Calculated properties

slab model of the tetragonal HfO2 (001) surface (P42/nmc, free-standing, 6 cation layers), planes indexed using lattice constants 3.6, 3.6, 5.2 Å, after adsorption of 2 HCl on each face of the 25 Å² cell by one-shot HSE06 on r2SCAN+rVV10 orbitals and geometries (remark: not checked against measurements; the bare film is only metastable) -> average adsorption energy E_ads per HCl molecule, referenced to the clean slab (negative if favourable) -1.100 eV
slab model of the tetragonal ZrO2 (110) surface (P42/nmc, free-standing, 8 cation layers), indices based on a 3.6 × 3.6 × 5.2 Å unit cell, F substituted for 2 O per 26 Å² on each face, 2 F per O removed by HSE06 on r2SCAN+rVV10 geometries (remark: not checked against measurements; the bare film is only metastable; it may have no barrier to the lower form; only metastable) -> energy of the exchange reaction between the bare film and HF, evolving H2O, per O replaced by 2 F (negative if exothermic) -2.534 eV, change in ionization potential relative to the bare film (from the bulk VBM, averaged over both surfaces) 0.09 eV
a free-standing (001) film of 6 cation layers cut from tetragonal (P42/nmc) Hf0.5Zr0.5O2, indexed on a 3.6 × 3.6 × 5.2 Å cell, Hf and Zr in alternate planes, with 1 HCl taken up on each face per 26 Å² cell by HSE06 on r2SCAN+rVV10 geometries (remark: not checked against measurements; the film left that phase as it relaxed, and what it became depends on the search; the bare film is only metastable) -> average adsorption energy E_ads per HCl molecule, referenced to the clean slab (negative if favourable) -1.909 eV